MgAl2Se4 in R-3m, antisite magnesium on the aluminum sublattice by the study of a defect in DD-RSH-CAM (with r2SCAN+rVV10's lattice and size correction) => defect acceptor level above the VBM (DD-RSH-CAM) 0.55 eV, depth of the deepest CTL from the closest band edge (DD-RSH-CAM functional) 0.55 eV
Cd3BeTe4 in P-43m, interstitial H by the study of a defect in DD-RSH-CAM (with r2SCAN+rVV10's lattice and size correction) => defect acceptor level above the VBM (DD-RSH-CAM) 1.14 eV, depth of the deepest CTL from the closest band edge (DD-RSH-CAM functional) 1.14 eV, DD-RSH-CAM donor ionization energy of interstitial hydrogen (level below E_C) 1.26 eV, E_f(H_i⁺) at the VBM (DD-RSH-CAM, relative to H2 gas) 0.93 eV